Simulation summary

a constant relaxation time in r²SCAN with spin-orbit coupling run on La3Au3Sb4 [I-43d], temperature: 300, doping: 20 finished: Seebeck coefficient at 300 K and an electron concentration of 10²⁰ cm⁻³ in the constant relaxation time approximation = -122 μV/K, CRTA Seebeck coefficient α at a p-type carrier density of 10²⁰ cm⁻³ and 300 K = 212 μV/K
a constant relaxation time in r²SCAN with spin-orbit coupling run on RaTe2 [C2/c], temperature: 300, doping: 20 finished: Seebeck coefficient at 300 K and an electron concentration of 10²⁰ cm⁻³ in the constant relaxation time approximation = -215 μV/K, CRTA Seebeck coefficient α at a p-type carrier density of 10²⁰ cm⁻³ and 300 K = 230 μV/K
a constant relaxation time in r²SCAN with spin-orbit coupling run on GaAl2P3 [P-4m2], temperature: 300, doping: 20 finished: Seebeck coefficient at 300 K and an electron concentration of 10²⁰ cm⁻³ in the constant relaxation time approximation = -108 μV/K, CRTA Seebeck coefficient α at a p-type carrier density of 10²⁰ cm⁻³ and 300 K = 179 μV/K
a constant relaxation time in r²SCAN with spin-orbit coupling run on AgBiSe2 [P-3m1], temperature: 300, doping: 20 finished: Seebeck coefficient at 300 K and an electron concentration of 10²⁰ cm⁻³ in the constant relaxation time approximation = -72 μV/K, CRTA Seebeck coefficient α at a p-type carrier density of 10²⁰ cm⁻³ and 300 K = 212 μV/K
a constant relaxation time in r²SCAN with spin-orbit coupling run on SrCuAs [P6_3/mmc], temperature: 300, doping: 20 finished: Seebeck coefficient at 300 K and an electron concentration of 10²⁰ cm⁻³ in the constant relaxation time approximation = -190 μV/K, CRTA Seebeck coefficient α at a p-type carrier density of 10²⁰ cm⁻³ and 300 K = 65 μV/K
a constant relaxation time in r²SCAN with spin-orbit coupling run on Sr2Sn [Fm-3m], temperature: 300, doping: 20 finished: Seebeck coefficient at 300 K and an electron concentration of 10²⁰ cm⁻³ in the constant relaxation time approximation = -143 μV/K, CRTA Seebeck coefficient α at a p-type carrier density of 10²⁰ cm⁻³ and 300 K = 246 μV/K
a constant relaxation time in r²SCAN with spin-orbit coupling run on CsMgBi [P4/nmm], temperature: 300, doping: 20 finished: Seebeck coefficient at 300 K and an electron concentration of 10²⁰ cm⁻³ in the constant relaxation time approximation = -60 μV/K, CRTA Seebeck coefficient α at a p-type carrier density of 10²⁰ cm⁻³ and 300 K = 64 μV/K
a constant relaxation time in r²SCAN with spin-orbit coupling run on LiZrRhPb [F-43m], temperature: 300, doping: 20 finished: Seebeck coefficient at 300 K and an electron concentration of 10²⁰ cm⁻³ in the constant relaxation time approximation = -321 μV/K, CRTA Seebeck coefficient α at a p-type carrier density of 10²⁰ cm⁻³ and 300 K = 314 μV/K